First-principles data

Co3IrAl2Ga2 [Pmmm] by optB86b-vdW => magnetization M 0.02 μB/atom
MnAuZn2 [I-4m2], (100) surface, 8.0 Å film by PBEsol => magnetization M 0.97 μB/atom
orthorhombic vanadium hafnium molybdenum oxide V2HfMoO8 [Cmm2, no. 35], (1 0 0) face, 9.8 Å film by LDA => magnetization M 0.15 μB/atom
ScIn2CrO6 [R3] by PBEsol+U+SOC => magnetization M 0.30 μB/atom
tetragonal intermetallic CoPt8 [I4/mmm, no. 139], (1 1 0) face, 5.8 Å film by r2SCAN => magnetization M 0.34 μB/atom
hexagonal tantalum chromium aluminum carbide TaCrAlC [P63mc, no. 186], (10-10) face, 5.1 Å film by PBEsol => magnetization M 0.32 μB/atom
orthorhombic calcium ruthenium trioxide [Pnma, no. 62], (0 0 1) face, 5.3 Å film by r²SCAN+rVV10 => magnetization M 0.40 μB/atom
tetragonal erbium iron boride ErFe2B2 [I4/mmm, no. 139], (1 0 0) face, 7.1 Å film by r2SCAN => magnetization M 1.22 μB/atom